Computed values

We ran r2SCAN meta-GGA on trigonal Cu₂YLaGeSi [P3m1] and found that its 3d-projected electron count per Cu site in the occupied bands is 9.7, its barycentre of the filled part of the Cu 3d band referenced to the Fermi energy is -3.43 eV, its 4s-projected electron count per Ge site in the occupied bands is 1.4, its barycentre of the filled part of the Ge 4s band referenced to the Fermi energy is -8.76 eV, its 4p-projected electron count per Ge site in the occupied bands is 3.4 and its barycentre of the filled part of the Ge 4p band referenced to the Fermi energy is -2.42 eV. When AmAgZnP2 [P3m1] is calculated with r2SCAN meta-GGA, the 6d-projected electron count per Am site in the occupied bands is 2.2, the 5f-projected electron count per Am site in the occupied bands is 6.6, the barycentre of the filled part of the Am 5f band referenced to the Fermi energy is -0.62 eV, the 4d-projected electron count per Ag site in the occupied bands is 9.8, the barycentre of the filled part of the Ag 4d band referenced to the Fermi energy is -4.91 eV and the 3d-projected electron count per Zn site in the occupied bands is 10. When Ba2IrPtN [P4/mmm] is calculated with r2SCAN+rVV10, the 2p-projected electron count per N site in the occupied bands is 4.1 and the barycentre of the filled part of the N 2p band referenced to the Fermi energy is -4.64 eV. We ran r2SCAN meta-GGA on cubic Al₆Cd₄PoO₁₂ [I4̄3m] and found that its 2p-projected electron count per O site in the occupied bands is 5.3 and its occupied O 2p band center relative to the valence band maximum is -2.45 eV. When orthorhombic Fe₂MnCr [Immm] is calculated with r2SCAN meta-GGA, the 3d-projected electron count per Cr site in the occupied bands is 5.1, the barycentre of the filled part of the Cr 3d band referenced to the Fermi energy is -2.97 eV, the 3d-projected electron count per Mn site in the occupied bands is 5.7, the barycentre of the filled part of the Mn 3d band referenced to the Fermi energy is -2.82 eV, the 3d-projected electron count per Fe site in the occupied bands is 6.7 and the barycentre of the filled part of the Fe 3d band referenced to the Fermi energy is -2.80 eV. When tetragonal GaIr₅Mg₂B₂ [P4/mbm] is calculated with r2SCAN meta-GGA, the 5d-projected electron count per Ir site in the occupied bands is 8.1, the barycentre of the filled part of the Ir 5d band referenced to the Fermi energy is -3.14 eV, the 4s-projected electron count per Ga site in the occupied bands is 1.1, the barycentre of the filled part of the Ga 4s band referenced to the Fermi energy is -7.83 eV, the 4p-projected electron count per Ga site in the occupied bands is 2.5 and the barycentre of the filled part of the Ga 4p band referenced to the Fermi energy is -4.30 eV. When monoclinic PdCeTlSe₃ [P2₁/m] is calculated with r2SCAN+rVV10, the 4d-projected electron count per Pd site in the occupied bands is 9.1, the barycentre of the filled part of the Pd 4d band referenced to the Fermi energy is -2.73 eV, the 4p-projected electron count per Se site in the occupied bands is 4.4 and the barycentre of the filled part of the Se 4p band referenced to the Fermi energy is -2.70 eV. When rhombohedral AgRaF₆ [R3̄m] is calculated with r2SCAN meta-GGA, the 4d-projected electron count per Ag site in the occupied bands is 8.6, the barycentre of the filled part of the Ag 4d band referenced to the Fermi energy is -5.17 eV, the 2p-projected electron count per F site in the occupied bands is 5.6 and the barycentre of the filled part of the F 2p band referenced to the Fermi energy is -2.75 eV. We ran r2SCAN+rVV10 on NH4AlF4 [P42/mbc] and found that its 2p-projected electron count per N site in the occupied bands is 4.2, its occupied N 2p band center relative to the valence band maximum is -5.27 eV, its 1s-projected electron count per H site in the occupied bands is 0.5, its occupied H 1s band center relative to the valence band maximum is -5.35 eV, its 3p-projected electron count per Al site in the occupied bands is 0.5 and its occupied Al 3p band center relative to the valence band maximum is -3.46 eV. We ran r2SCAN meta-GGA on monoclinic TlAsOF₄ [P2₁/c] and found that its 4p-projected electron count per As site in the occupied bands is 1.0, its occupied As 4p band center relative to the valence band maximum is -5.71 eV, its 2p-projected electron count per O site in the occupied bands is 4.9, its occupied O 2p band center relative to the valence band maximum is -2.12 eV, its 2p-projected electron count per F site in the occupied bands is 5.5 and its occupied F 2p band center relative to the valence band maximum is -3.25 eV. We ran r2SCAN+rVV10 on monoclinic BiAu₂BaP [P2₁/m] and found that its 5p-projected electron count per Ba site in the occupied bands is 6.0, its barycentre of the filled part of the Ba 5p band referenced to the Fermi energy is -13.82 eV, its 5d-projected electron count per Au site in the occupied bands is 9.7, its barycentre of the filled part of the Au 5d band referenced to the Fermi energy is -4.83 eV, its 6s-projected electron count per Bi site in the occupied bands is 1.9 and its barycentre of the filled part of the Bi 6s band referenced to the Fermi energy is -10.91 eV. We ran r2SCAN+rVV10 on monoclinic ZnAgKBr₄ [P2₁/m] and found that its 4p-projected electron count per Br site in the occupied bands is 5.6 and its occupied Br 4p band center relative to the valence band maximum is -1.96 eV. When rhombohedral InHf₂P [R3̄m] is calculated with r2SCAN meta-GGA, the 5d-projected electron count per Hf site in the occupied bands is 3.2, the barycentre of the filled part of the Hf 5d band referenced to the Fermi energy is -3.00 eV, the 5s-projected electron count per In site in the occupied bands is 1.2, the barycentre of the filled part of the In 5s band referenced to the Fermi energy is -5.88 eV, the 5p-projected electron count per In site in the occupied bands is 2.2 and the barycentre of the filled part of the In 5p band referenced to the Fermi energy is -2.74 eV. When hexagonal AuPd₆Sb [P6̄m2] is calculated with r2SCAN meta-GGA, the 5p-projected electron count per Sb site in the occupied bands is 3.0 and the barycentre of the filled part of the Sb 5p band referenced to the Fermi energy is -4.72 eV. We ran r2SCAN meta-GGA on low-BaSi₂O₅ and found that its 5p-projected electron count per Ba site in the occupied bands is 5.9, its occupied Ba 5p band center relative to the valence band maximum is -10.02 eV, its 3p-projected electron count per Si site in the occupied bands is 0.9, its occupied Si 3p band center relative to the valence band maximum is -4.18 eV, its 2p-projected electron count per O site in the occupied bands is 5.2 and its occupied O 2p band center relative to the valence band maximum is -2.18 eV. When monoclinic Ga₃PdCa₃ [C2/m] is calculated with r2SCAN meta-GGA, the 4d-projected electron count per Pd site in the occupied bands is 9.4, the barycentre of the filled part of the Pd 4d band referenced to the Fermi energy is -3.27 eV, the 4s-projected electron count per Ga site in the occupied bands is 1.4, the barycentre of the filled part of the Ga 4s band referenced to the Fermi energy is -6.10 eV, the 4p-projected electron count per Ga site in the occupied bands is 2.8 and the barycentre of the filled part of the Ga 4p band referenced to the Fermi energy is -1.83 eV.